1. HgCr2S4 (Fd-3m): r2SCAN max. atomic moment 2.80 μB, volume magnetization μ<sub>0M</sub> 0.51 T [measured: ordered moment 2.71 μB (for Cr, 4.2 K), saturation moment per atom 0.78 μB (spinel, in a saturating field, metamagnetic, spiral order in zero field)]
2. CdGa<sub>2</sub>GeN<sub>4</sub> (Pmn2<sub>1</sub>): r2SCANh magnetic moment 0.00 μ_B/atom
3. Be<sub>5</sub>H<sub>12</sub>K<sub>2</sub> (P-4): r2SCAN density 1.02 g cm⁻³, energy above the convex hull of competing phases 45 meV per atom, cohesive energy of the solid 2.72 eV atom⁻¹
4. CrO<sub>6</sub>Ti<sub>2</sub> (C2/m): r2SCAN+U average volume per atom 10.1 Å³ per atom